First-principles data

ordered ZnTe0.5S0.5 (P-4m2, #115) was studied in r2SCAN+rVV10, where its ρ equals 5.13 g/cc, its formation energy with respect to competing phases equals 66 meV/atom and its atomization energy per atom equals 2.92 eV per atom.
Within r2SCAN+rVV10, La5Ge2C2 (Pbam, #55) is found to have a total magnetic moment per atom of 0.00 μB/atom.
Within r²SCAN, the (201) surface of W2MnB2 (P4/mbm) is found to have an E_vac − E_F of 4.75 eV.
Within r²SCAN, Ba24W6TcSbO48 (Fm-3m, #225) is found to have a total magnetic moment per atom of 0.00 μB/atom.